{"compound": "Li₂Zr(PO₄)₂", "space_group": "P3̄", "method": "HSE06", "computed energy band gap [eV]": 5.66}
{"compound": "MgPd₃Sn₃", "space_group": "R3̄", "method": "r2SCAN", "DOS(EF) [per eV per atom]": 0.25}
{"compound": "Li₄RuTcO₆", "space_group": "C2", "method": "r2SCAN", "mean Ru spin moment together with the spin it induces in its surroundings [Bohr magnetons]": 1.1, "mean Tc spin moment together with the spin it induces in its surroundings [Bohr magnetons]": 2.09}
{"compound": "C₇H₁₄Cl₂O₃", "space_group": "Pmn2₁", "method": "r2SCAN+rVV10", "splitting of the top two valence bands [eV]": 0.00}
{"compound": "MgPtAs", "space_group": "F4̄3m", "method": "r2SCAN", "real part of the dielectric constant at a wavelength of 633 nm": -1.9, "Im(ε) at 633 nm": 7.5}
{"compound": "Sc₂PtSi₂", "space_group": "C2/m", "method": "r2SCAN", "computed Eg^SOC [eV]": 0.00}
{"compound": "CsKSiSe2S", "space_group": "C2/m", "method": "r2SCAN+rVV10", "mean Bader effective charge QB of Cs [e]": 0.80, "mean Bader effective charge QB of K [e]": 0.83, "mean Bader effective charge QB of Si [e]": 2.44, "mean Bader effective charge QB of Se [e]": -1.32, "mean Bader effective charge QB of S [e]": -1.43}
{"compound": "SrMnNiP₂", "space_group": "I4̄m2", "method": "r2SCAN", "imaginary dielectric function ε2 (interband only) at 0.5 eV": 20, "imaginary dielectric function ε2 (interband only) at 0.75 eV": 19, "imaginary dielectric function ε2 (interband only) at 1 eV": 16, "imaginary dielectric function ε2 (interband only) at 1.25 eV": 11, "imaginary dielectric function ε2 (interband only) at 1.5 eV": 10, "imaginary dielectric function ε2 (interband only) at 2 eV": 10}
{"compound": "HoFeGe₂", "space_group": "P2₁/m", "method": "r2SCAN", "unscreened plasma frequency [eV]": 2.88, "root-mean-square Fermi velocity [×10⁵ m/s]": 3.49, "resistivity–mean free path product (ρλ) [×10⁻¹⁶ Ω m²]": 22.0, "minimum plasma energy ħω_p [eV]": 1.86, "largest intraband plasma frequency [eV]": 3.88, "resistivity scaling figure of merit ρλ for the best axis [×10⁻¹⁶ Ω m²]": 12.2}
{"compound": "Er₂Au", "space_group": "Pnma", "method": "r2SCAN", "modulus of rigidity (G) [GPa]": 27.3, "Young's modulus of elasticity [GPa]": 72.8, "Poisson ratio": 0.33, "mass per unit volume [g/cm^3]": 11.7, "bulk modulus under hydrostatic loading [GPa]": 71.7, "A^U": 0.76}
{"compound": "SbSe₂", "space_group": "C2/m", "method": "HSE06 + SOC", "effective mass of electrons [m0]": 0.34}
{"compound": "BaAu₂SnSeS₃", "space_group": "P1", "method": "r2SCAN+rVV10", "density of states effective mass for electrons [m0]": 0.40, "conduction band effective density of states Nc at room temperature [per cm³]": 6.3e+18, "spacing of the two lowest CBs [eV]": 1.26, "mh [m0]": 0.56, "effective hole mass for density of states calculations [m0]": 0.70, "NV (300 K) [per cm³]": 1.5e+19}
{"compound": "Sc₂MgC", "space_group": "R3̄m", "method": "r2SCAN", "remark": "metallic, and in good metals electrons carry most of the heat", "Wiedemann–Franz electronic thermal conductivity at room temperature [W/m-K]": 30, "B/G": 1.54, "speed of longitudinal sound waves [km s⁻¹]": 6.82, "transverse speed of sound [km s⁻¹]": 4.02, "Debye sound velocity vD [km s⁻¹]": 4.46, "Debye temperature θD [K]": 495, "κL,min [W/m-K]": 1.2}
{"compound": "SrU₂S₆", "space_group": "P3̄1m", "method": "r2SCAN+rVV10", "NN U–S separation [Å]": 2.61, "NN Sr–S separation [Å]": 3.02}
{"compound": "BaN", "space_group": "C2/m", "method": "r2SCAN+rVV10", "N quadrupolar coupling magnitude [MHz]": 0.915, "highest N NQR frequency [MHz]": 0.835}
{"compound": "Eu₆SeO₁₂", "space_group": "R3̄", "method": "r2SCAN", "saturation magnetic polarisation Js [T]": 1.58}